Simulation summary

crystal & space group & method & cell volume per atom [Å³ per atom] \\
\hline
Na$_2$SrSbF & P4/mmm & DFT-PBEsol & 23.0 \\